DFT results

r2SCAN+rVV10 predicts that MgAl2Se4 (space group Fd-3m) has a wavenumber of the lowest optical phonon at the Γ point of 90 cm⁻¹ and a highest zone-centre vibrational frequency including the LO shift of 383 cm⁻¹.
r2SCAN+rVV10 gives Bi2S3 (space group P-3m1) a wavenumber of the lowest optical phonon at the Γ point of 42 cm⁻¹, a highest zone-centre vibrational frequency including the LO shift of 271 cm⁻¹ and a mean polar phonon frequency of 109 cm⁻¹.
r2SCAN+rVV10 predicts that alpha-V2O5 has a wavenumber of the lowest optical phonon at the Γ point of 64 cm⁻¹ and a highest zone-centre vibrational frequency including the LO shift of 1104 cm⁻¹.
r2SCAN+rVV10 predicts that HgSbS3 (space group P-1) has a wavenumber of the lowest optical phonon at the Γ point of 20 cm⁻¹ and a highest zone-centre vibrational frequency including the LO shift of 492 cm⁻¹.
r2SCAN+rVV10 gives GaS (space group C2/m) a wavenumber of the lowest optical phonon at the Γ point of 112 cm⁻¹ and a highest zone-centre vibrational frequency including the LO shift of 366 cm⁻¹.
r²SCAN gives CaAs9 (space group R-3m) a wavenumber of the lowest optical phonon at the Γ point of -180 cm⁻¹ and a frequency of the highest optical mode at q = 0 neglecting LO–TO splitting of 218 cm⁻¹.
r2SCAN+rVV10 predicts that TlPbCl3 (space group R3c) has a wavenumber of the lowest optical phonon at the Γ point of 36 cm⁻¹, a highest zone-centre vibrational frequency including the LO shift of 247 cm⁻¹ and a mean polar phonon frequency of 81 cm⁻¹.
r2SCAN+rVV10 gives SbSeBr (space group Pnma) a wavenumber of the lowest optical phonon at the Γ point of 22 cm⁻¹ and a highest zone-centre vibrational frequency including the LO shift of 225 cm⁻¹.
r2SCAN+rVV10 predicts that LiIn5Te8 (space group P-42m) has a wavenumber of the lowest optical phonon at the Γ point of 34 cm⁻¹ and a highest zone-centre vibrational frequency including the LO shift of 340 cm⁻¹.
r2SCAN+D4 gives BiThO2(IO4) (space group Pc) a wavenumber of the lowest optical phonon at the Γ point of 57 cm⁻¹, a highest zone-centre vibrational frequency including the LO shift of 758 cm⁻¹ and a smallest eigenvalue of the total (electronic + ionic) static dielectric tensor of 31.95.
r2SCAN+rVV10 predicts that Cs3ScGe3Cl12 (space group R3m) has a wavenumber of the lowest optical phonon at the Γ point of 27 cm⁻¹, a highest zone-centre vibrational frequency including the LO shift of 330 cm⁻¹ and a mean polar phonon frequency of 76 cm⁻¹.
r2SCAN+rVV10 predicts that CaZnSi2O6 clinopyroxene has a wavenumber of the lowest optical phonon at the Γ point of 110 cm⁻¹ and a highest zone-centre vibrational frequency including the LO shift of 1130 cm⁻¹.
r2SCAN+rVV10 gives Li2Si3O7 (space group Cmc2_1) a wavenumber of the lowest optical phonon at the Γ point of 81 cm⁻¹ and a highest zone-centre vibrational frequency including the LO shift of 1282 cm⁻¹.
r2SCAN+rVV10 gives Na2HgI4 (space group I-42m) a wavenumber of the lowest optical phonon at the Γ point of 26 cm⁻¹, a highest zone-centre vibrational frequency including the LO shift of 185 cm⁻¹ and a mean polar phonon frequency of 38 cm⁻¹.
r2SCAN+rVV10 gives BaSiF6 (space group R-3m) a wavenumber of the lowest optical phonon at the Γ point of -41 cm⁻¹ and a highest zone-centre vibrational frequency including the LO shift of 828 cm⁻¹.
r2SCAN+rVV10 gives Na3(BF4)F2 (space group P2_1/m) a wavenumber of the lowest optical phonon at the Γ point of 13 cm⁻¹ and a highest zone-centre vibrational frequency including the LO shift of 1197 cm⁻¹.
r2SCAN+rVV10 gives Au2SnBr6 (space group Fddd) a wavenumber of the lowest optical phonon at the Γ point of 21 cm⁻¹ and a highest zone-centre vibrational frequency including the LO shift of 276 cm⁻¹.
r2SCAN+rVV10 predicts that KAgSe (space group P4/nmm) has a wavenumber of the lowest optical phonon at the Γ point of 45 cm⁻¹ and a phonon ω_max of 172 cm⁻¹.
r2SCAN+rVV10 gives Na2AgBi (space group Cmcm) a wavenumber of the lowest optical phonon at the Γ point of 42 cm⁻¹, a highest zone-centre vibrational frequency including the LO shift of 191 cm⁻¹ and a mean polar phonon frequency of 106 cm⁻¹.
r2SCAN+rVV10 predicts that Rb2PtI4 (space group P4/mmm) has a wavenumber of the lowest optical phonon at the Γ point of 44 cm⁻¹ and a highest zone-centre vibrational frequency including the LO shift of 182 cm⁻¹.
r²SCAN gives Hf2V3Os (space group R-3m) a wavenumber of the lowest optical phonon at the Γ point of 132 cm⁻¹ and a frequency of the highest optical mode at q = 0 neglecting LO–TO splitting of 357 cm⁻¹.
r2SCAN+rVV10 predicts that Zr2(CN2)N2 (space group P-3m1) has a wavenumber of the lowest optical phonon at the Γ point of 149 cm⁻¹ and a highest zone-centre vibrational frequency including the LO shift of 2233 cm⁻¹.
r2SCAN+rVV10 predicts that cubic CsCaCl3 has a wavenumber of the lowest optical phonon at the Γ point of 55 cm⁻¹, a highest zone-centre vibrational frequency including the LO shift of 330 cm⁻¹ and a mean polar phonon frequency of 69 cm⁻¹.
r2SCAN+rVV10 gives NaLi(BF4)2 (space group P-4) a wavenumber of the lowest optical phonon at the Γ point of -21 cm⁻¹ and a highest zone-centre vibrational frequency including the LO shift of 1148 cm⁻¹.